DFT results

GGA-PBEsol gives ScRe2 (space group P63/mmc) a density of states within about 0.4 eV of the Fermi level of 0.709 states/eV per atom.

HSE gives a substitutional cobalt impurity at the aluminum site (Co_Al) in Cu2Sb-type MnAlGe (space group P4/nmm) (25% Co) a density of states within about 0.4 eV of the Fermi level of 0.246 states/eV per atom, a spin polarisation near the Fermi level of -2.52 %, a net spin moment of the cell of 15.94 μB and a largest spin moment on one atom of 3.810 μB.

HSE predicts that Mo substituting for Fe (site 2 of 4) in Fe5Co3B8 (space group Cm) (1 in 10) has a density of states within about 0.4 eV of the Fermi level of 0.240 states/eV per atom, a spin polarisation near the Fermi level of -22.54 %, a net spin moment of the cell of 26.86 μB and a largest spin moment on one atom of 2.718 μB.

HSE predicts that a substitutional zirconium impurity at the strontium site (Zr_Sr) in Sr2Pt2Sn (space group P-1) (1 in 12) has a density of states within about 0.4 eV of the Fermi level of 0.416 states/eV per atom.

LDA predicts that a neutral Sc vacancy (site 1 of 2) in Sc2SbTe (space group R3m) (28-atom cell) has a density of states within about 0.4 eV of the Fermi level of 0.485 states/eV per atom.

HSE predicts that a neutral Nb vacancy (15-fold site) in Nb3AlC (space group Cmcm) (30-atom cell) has a density of states within about 0.4 eV of the Fermi level of 0.392 states/eV per atom.

r²SCAN gives a neutral vacancy on the tin sublattice (V_Sn) (site 2 of 3) in Sr2PdNi3Sn4 (space group P-4m2) (30-atom cell) a density of states within about 0.4 eV of the Fermi level of 0.654 states/eV per atom.

HSE predicts that permingeatite (Cu3SbSe4) has a density of states within about 0.4 eV of the Fermi level of 0.045 states/eV per atom.

HSE gives MgPt6Bi (space group P4/mmm) a density of states within about 0.4 eV of the Fermi level of 0.415 states/eV per atom.

optB86b-vdW+U predicts that Ti6C3S2 (space group C2/m) has a density of states within about 0.4 eV of the Fermi level of 0.496 states/eV per atom.

r2SCAN+rVV10 predicts that UV2 (space group Fd-3m) has a density of states within about 0.4 eV of the Fermi level of 1.593 states/eV per atom.

r2SCAN+SOC gives a neutral vacancy on the platinum sublattice (V_Pt) (site 2 of 5) in RuPt14Pd (space group P4/mmm) (32-atom cell) a density of states within about 0.4 eV of the Fermi level of 1.351 states/eV per atom.

MS-B86bl predicts that Cu substituting for Fe in FeB4 (space group Pnnm) (1 in 8) has a density of states within about 0.4 eV of the Fermi level of 0.305 states/eV per atom.

HSE06+D3(BJ) gives a neutral vacancy on the tellurium sublattice (V_Te) (site 2 of 2) in Pt5S5Se3Te2 (space group P3m1) (45-atom cell) a density of states within about 0.4 eV of the Fermi level of 0.190 states/eV per atom.

LDA predicts that Pd9In2Sb (space group P4/mmm) has a density of states within about 0.4 eV of the Fermi level of 0.621 states/eV per atom.

SOGGA11 predicts that NiCu2Sb4 (space group C2/m) (remark: doubtful: the cells may differ in a second way, such as a distortion that only some of them made, so their differences needn't come from the stated change) has a density of states within about 0.4 eV of the Fermi level of 0.458 states/eV per atom.

GGA-PBEsol predicts that a neutral vacancy on the tantalum sublattice (V_Ta) (6-fold site) in Sr2Ta5O9 (space group P4/mmm) (32-atom cell) has a density of states within about 0.4 eV of the Fermi level of 0.147 states/eV per atom.

r2SCAN+SOC gives a neutral vacancy on the sulfur sublattice (V_S) (site 2 of 3) in NbWS3Te (space group Pm) (36-atom cell) a density of states within about 0.4 eV of the Fermi level of 0.381 states/eV per atom.

r²SCAN predicts that Hf2CSn (space group R-3m) has a density of states within about 0.4 eV of the Fermi level of 0.428 states/eV per atom.

r2SCAN+SOC gives a neutral vacancy on the tungsten sublattice (V_W) (site 4 of 4) in W7MoN8 (space group P2) (32-atom cell) a density of states within about 0.4 eV of the Fermi level of 0.439 states/eV per atom.

r2SCAN+SOC gives a substitutional germanium impurity at the carbon site (Ge_C) (site 3 of 3) in Zr2Ta3C5 (space group C2/m) (1 in 15) a density of states within about 0.4 eV of the Fermi level of 0.275 states/eV per atom.

OFR2 gives Ru5Ni3 (space group P-6m2) a density of states within about 0.4 eV of the Fermi level of 1.210 states/eV per atom.

r²SCAN gives a neutral native oxygen interstitial (O_i) in CaCuO2 (space group P4/mmm) (32-atom cell) a density of states within about 0.4 eV of the Fermi level of 0.195 states/eV per atom.

r²SCAN gives a neutral vacancy on the arsenic sublattice (V_As) (site 2 of 5) in In6GaN2As5 (space group R3m) (42-atom cell) a density of states within about 0.4 eV of the Fermi level of 0.119 states/eV per atom.

vdW-DF3-opt1 gives Ca2PtNiN (space group P4/mmm) a density of states within about 0.4 eV of the Fermi level of 0.387 states/eV per atom.

HSEsol predicts that Sr substituting for Ba in BaNi3 (space group P63/mmc) (1 in 8) has a density of states within about 0.4 eV of the Fermi level of 0.527 states/eV per atom.

r²SCAN predicts that a substitutional yttrium impurity at the tungsten site (Y_W) in ω-WB2 (6.25% Y) has a density of states within about 0.4 eV of the Fermi level of 0.251 states/eV per atom.

HSE12s predicts that a substitutional boron impurity at the carbon site (B_C) (site 2 of 3) in Ta4TiC5 (space group R-3m) (1 in 20) has a density of states within about 0.4 eV of the Fermi level of 0.256 states/eV per atom.

rMS-RPBEl gives a substitutional gold impurity at the magnesium site (Au_Mg) (4-fold site) in Mg5ZnGa2 (space group P6_3/mmc) (1 in 30) a density of states within about 0.4 eV of the Fermi level of 0.284 states/eV per atom.

GFN1-xTB (tight binding) predicts that TaNb2MoS8 (space group Pmm2) has a density of states within about 0.4 eV of the Fermi level of 0.697 states/eV per atom.

HSE gives ScAg2Sb (space group P4/mmm) a density of states within about 0.4 eV of the Fermi level of 0.215 states/eV per atom.

TASK predicts that a substitutional zinc impurity at the arsenic site (Zn_As) (next to 6 Zr) in HfZrSbAs (space group P-3m1) (1 in 8) has a density of states within about 0.4 eV of the Fermi level of 0.362 states/eV per atom.